DFT results

cubic Cu$_{3}$TaTe$_{2}$Se$_{2}$ [F-43m], temperature: 900, doping: 19 / r2SCAN / Fermi surface complexity factor at an electron concentration of 10¹⁹ cm⁻³ and 900 K: 0.6 / n-type PF_best/PF_worst at 900 K and the optimal doping for the best axis: 1.0 / N$_{v}$*K* (p-type, 10¹⁹ cm⁻³, 900 K): 1.8 / ratio of the maximum p-type power factor along the best axis to the worst-axis power factor at the same carrier concentration and 900 K: 1.0